Calculated properties

| compound | case | theory | remark | distance from the attacked Ge to the leaving Ge [Å] | distance from the attacked Ge to the molecule's O [Å] | distance from the molecule's O to the transferred H [Å] | distance from the leaving Ge to the transferred H [Å] |
|---|---|---|---|---|---|---|---|
| vitreous GeSe | reaction Ge-Ge + CH3OH → Ge-OCH3 + H-Ge of one molecule with one Ge-Ge bond, at one 2.6 Å bond picked as typical, with the attacked Ge bonded to 3 Se and 1 Ge, and the leaving Ge to 2 Se and 1 Ge at angles of 94° and 103° to the bond, with the molecule beside it, before it reacts | r2SCAN+rVV10 | a learned potential made the glass | 2.62 | 3.62 | 0.97 | 4.18 |